DFT results

Compound; Symmetry; Case; Theory; Result; measured
cubic diamond (C); -; [111] axis strained uniaxially by +1.2%; r2SCAN; "lattice constant a 3.576 Å; density 3.489 g/cm³; mean distance to the nearest neighbour 1.544 Å; shortest distance from C to its first shell of neighbours 1.544 Å; longest distance from C to its first shell of neighbours 1.561 Å; mean transverse strain -0.053 %"; "C (diamond, Fd-3m): a = 3.567 Å (298 K, recovered after high-pressure laser heating, powder XRD); unstrained C (diamond (bort), Fd-3m): density 3.5 g/cm³"
BeCa3N2O; P4/mmm, No. 123; -; r2SCAN; "lattice constant a 3.512 Å; lattice constant c 8.125 Å; density 2.871 g/cm³; mean distance to the nearest neighbour 1.998 Å"; -
InNSc2Zr; P4/mmm, No. 123; -; r2SCAN; "lattice constant a 4.452 Å; lattice constant c 4.502 Å; density 5.768 g/cm³; mean distance to the nearest neighbour 2.415 Å; mean distance from N to its 6 nearest neighbours 2.234 Å"; -
Pt3Ta; Fmmm, No. 69; -; r2SCAN; "lattice constant a 5.566 Å; lattice constant b 5.571 Å; lattice constant c 8.042 Å; density 20.41 g/cm³; mean distance to the nearest neighbour 2.783 Å; mean distance from Ta to its 12 nearest neighbours 2.804 Å"; -
Cd5OSe4; I-4m2, No. 119; -; HSE06; "lattice constant a 4.238 Å; lattice constant c 28.66 Å; density 5.769 g/cm³; mean distance to the nearest neighbour 2.534 Å"; -
Ag3Cd2BiO6; C2/m; -2% biaxial strain in the (010) plane; r2SCAN; "lattice constant a 5.718 Å; lattice constant b 10.37 Å; lattice constant c 6.553 Å; density 7.661 g/cm³; mean distance to the nearest neighbour 2.085 Å; shortest distance from Bi to its first shell of neighbours 2.101 Å"; -
AgO2Y2; Fmmm, No. 69; -; r2SCAN; "lattice constant a 5.524 Å; lattice constant b 5.525 Å; lattice constant c 11.93 Å; density 5.796 g/cm³; mean distance to the nearest neighbour 2.456 Å; mean distance from Y to its 4 nearest neighbours 2.231 Å"; -
ordered Mg0.75Zn0.25Se; Amm2, No. 38; (010)-plane biaxial strain: +2%; r2SCAN; "lattice constant a 4.285 Å; lattice constant b 9.930 Å; lattice constant c 10.16 Å; density 3.490 g/cm³; mean distance to the nearest neighbour 2.534 Å; shortest distance from Se to its first shell of neighbours 2.504 Å"; -
B4BiP2Sb; P-4m2, No. 115; -; r2SCAN; "lattice constant a 3.474 Å; lattice constant c 10.02 Å; density 5.989 g/cm³; mean distance to the nearest neighbour 2.088 Å"; -
ordered Sn0.125Ge0.25Si0.625; Pmm2, No. 25; -; r2SCAN; "lattice constant a 3.977 Å; lattice constant b 3.981 Å; lattice constant c 11.31 Å; density 3.750 g/cm³; mean distance to the nearest neighbour 2.420 Å"; -
ordered In0.5Al0.5P0.75Sb0.25; R3m, No. 160; (11-20)-plane biaxial strain: +2%; HSE06; "lattice constant a 4.194 Å; lattice constant c 41.39 Å; density 4.002 g/cm³; mean distance to the nearest neighbour 2.485 Å; shortest distance from P to its first shell of neighbours 2.388 Å; longest distance from P to its first shell of neighbours 2.584 Å"; -
Bi2Mg4O; I4/mmm, No. 139; -; HSE06; "lattice constant a 4.411 Å; lattice constant c 14.56 Å; density 6.225 g/cm³; mean distance to the nearest neighbour 2.411 Å"; -
Sr3SSe2; Immm; -; PBEsol; "lattice constant a 4.320 Å; lattice constant b 6.122 Å; lattice constant c 12.98 Å; density 4.382 g/cm³; mean distance to the nearest neighbour 3.033 Å"; -
ordered In0.5Al0.5P0.5As0.5; R3m, No. 160; 3 GPa; r2SCAN; "lattice constant a 4.044 Å; lattice constant c 19.77 Å; density 4.408 g/cm³; mean distance to the nearest neighbour 2.403 Å; shortest distance from P to its first shell of neighbours 2.329 Å; longest distance from P to its first shell of neighbours 2.501 Å"; -
ordered Mg0.5Cd0.25Zn0.25O; P-4m2, No. 115; [001] axis strained uniaxially by +1%; r2SCAN; "lattice constant a 3.293 Å; lattice constant c 9.466 Å; density 4.699 g/cm³; mean distance to the nearest neighbour 2.003 Å; shortest distance from O to its first shell of neighbours 1.974 Å; longest distance from O to its first shell of neighbours 2.189 Å"; -
diamond cubic Sn; -; 1 GPa; r2SCAN; "lattice constant a 6.520 Å; density 5.690 g/cm³; mean distance to the nearest neighbour 2.823 Å; shortest distance from Sn to its first shell of neighbours 2.823 Å; longest distance from Sn to its first shell of neighbours 2.823 Å; change in volume -2.181 %"; "Sn (gray tin, Fd-3m) at ambient pressure: density 5.75 g/cm³; Sn (α, diamond, Fd-3m) at ambient pressure: a = 6.491 Å (298 K)"